We ran r2SCAN+rVV10 on 6.25 cat.% Al-doped tetragonal (P42/nmc) ZrO2 with charge-compensating vacancies on 1.56% of the oxygen sites and the dopants filling consecutive cation planes perpendicular to the c axis of the polar phase (variable-cell relaxation to zero stress, Zr30Al2O63 supercell) (remark: this method missed its lab check) and found that its total energy relative to the ferroelectric orthorhombic phase (Pca21) is 3.7 meV per formula unit.
When P21/c Hf0.25Zr0.75O2 with 6.25% of the cations replaced by Ti (fully relaxed, single Zr23Hf7Ti2O64 SQS) is calculated with r2SCAN (remark: not checked against measurements), the total energy relative to the ferroelectric orthorhombic phase (Pca21) is -54.9 meV per formula unit.
We ran r2SCAN on calcium and molybdenum co-doped HfO2, antipolar orthorhombic phase (Pbca), at 3.12% and 3.12% of cation sites, respectively (fully relaxed, single Hf30CaMoO64 SQS) (remark: not checked against measurements) and found that its total energy relative to the ferroelectric orthorhombic phase (Pca21) is -15.5 meV per formula unit.
We ran LDA on tetragonal (P42/nmc) ZrO2 with Ca on 6.25% of the cation sites and Mo on 6.25% of the cation sites (stress-free, one quasi-random Zr28Ca2Mo2O64 cell) (remark: the same calculation in r2SCAN+rVV10 missed its lab check) and found that its total energy relative to the ferroelectric orthorhombic phase (Pca21) is -23.2 meV per formula unit.
When monoclinic (P21/c) HfO2 with Al on 6.25% of the cation sites and H on 3.12% of the anion sites (stress-free, one quasi-random Hf30Al2O62H2 cell) is calculated with r2SCAN+rVV10 (remark: not checked against measurements), the total energy relative to the ferroelectric orthorhombic phase (Pca21) is -31.5 meV per formula unit.
When non-polar orthorhombic (Pbcn) HfO2 with La on 3.12% of the cation sites, Y on 3.12% of the cation sites and compensating vacancies on 1.56% of the O sites (stress-free, one quasi-random Hf30LaYO63 cell) is calculated with HSE06 on r2SCAN+rVV10 geometries (remark: not checked against measurements), the total energy relative to the ferroelectric orthorhombic phase (Pca21) is 16.7 meV per formula unit.